crystal  space group  theory  remark  energy of mixing from Sc2Ni6Ge and Sc2Cu6Ge in the C2/m structure [meV/atom]
monoclinic Ni2Cu4Sc2Ge  C2/m  OFR2  doubtful: it includes the strain energy of another functional's geometry  -20.58